ScSbS3 (space group P2_1/m, monoclinic)
functional: G0W0 from r²SCAN, with spin-orbit coupling where it matters, averaged at 300 K, over all directions
average electron effective mass (G0W0): 0.73 m₀

Al2(CN2)3 (space group R-3c, rhombohedral)
functional: Boltzmann equation in r²SCAN
coherence fraction κC/(κP + κC) at 300 K from r2SCAN BTE calculations: 4.69 %
lattice thermal conductivity anisotropy ratio κ_max/κ_min at 300 K (BTE, r2SCAN): 1.48
lattice thermal conductivity along the least conductive direction at 300 K (BTE, r2SCAN): 12.83 W/(m·K)
⟨Γ/ω⟩ (phonon BTE, r2SCAN, 300 K): 1.11 %
lattice thermal conductivity (κxx + κyy + κzz)/3 at 300 K in r2SCAN: 14.9 W/(m·K)

Ba4Pd2Ge (space group I-42d), (100) surface
functional: r2SCAN
surface energy σ: 0.42 J m-2

NaCaPbInSe4 (space group Imma, orthorhombic)
functional: r2SCAN
remark: without LO-TO splitting
highest Γ-point phonon frequency: 220 cm^-1